Simulation summary

LDA predicts that a (100)-oriented CuAsSe$_2$ surface (Pna2$_1$) (film 11.4 angstroms in thickness) (remark: doubtful: the cell's symmetry or starting geometry may have kept it from a lower structure) has an ionization potential of 4.80 eV.

vdW-DF-cx predicts that a (001)-oriented RhNbO$_4$ surface (P2/c) (film 10.2 angstroms in thickness) has an ionization potential of 5.74 eV.

r²SCAN+SOC gives a (110)-oriented Na$_2$Tl$_3$Br$_5$ surface (C2/m) (film 8.4 angstroms in thickness) an ionization potential of 5.84 eV.

rVV10 predicts that a 2D sheet of ordered SnS$_{0.5}$Se$_{1.5}$ (Cm) (2 ML) (remark: doubtful) has an ionization potential of 6.06 eV.

r²SCAN+D3(BJ)-ATM gives a 2D sheet of Hf$_4$ZrSe$_8$Te$_2$ (Cm) (2 ML) an ionization potential of 5.17 eV.

r2SCAN gives a (11$\bar{2}$0)-oriented YLuO$_3$ surface (R3c) (film 11.4 angstroms in thickness) an ionization potential of 5.76 eV.

PBEsol gives the (11-20) surface of LaCuS2 (P3m1) (6.1 Å film) an ionization potential of 4.13 eV.

PBEsol predicts that the (010) surface of Y4N2Te3 (C2/m) (6.1 Å film) has an ionization potential of 3.97 eV.

HSE06 gives a (110)-oriented BaYAgSe$_3$ surface (Cmcm) (film 12.1 angstroms in thickness) an ionization potential of 5.22 eV.

HSEsol gives the (100) surface of CuBiSF2 (Cmcm) (3.8 Å film) an ionization potential of 6.65 eV.

PBEsol+D3(BJ) predicts that a (100)-oriented ordered Mg$_{0.25}$Zn$_{0.75}$O surface (I4/mmm) (film 8.5 angstroms in thickness) has an ionization potential of 4.70 eV.

optB88-vdW predicts that a (100)-oriented BaAgSeF surface (P4/nmm) (film 8.6 angstroms in thickness) has an ionization potential of 3.95 eV.

PBEsol predicts that a (100)-oriented CaSbO$_4$ surface (P$\bar{1}$) (film 15.4 angstroms in thickness) has an ionization potential of 6.63 eV.

HISS+SOC gives a (001)-oriented BiGaO$_3$ surface (P2$_1$/c) (film 7.5 angstroms in thickness) an ionization potential of 6.98 eV.

PBEsol gives the (11-20) surface of HfTeH2 (R3m) (10.6 Å film) an ionization potential of 4.62 eV.

LDA predicts that a 2D sheet of In$_6$Ga$_2$TeSe$_7$ (Cm) (2 ML) (remark: doubtful) has an ionization potential of 5.60 eV.